DFT results

Formula	Space group	Case	Method	Largest lasting moment of a d shell in the paramagnet [μB]	Largest instantaneous moment of a d shell [μB]
monoclinic CoMnS3	P21/m	(100) surface, 17.0 Å thin film	PBEsol+DMFT	3.011	3.294
tetragonal MnAu5Cu	P4/mmm	neutral copper antisite on the gold site (11-fold site), 28-site supercell	PBEsol+DMFT	4.004	4.074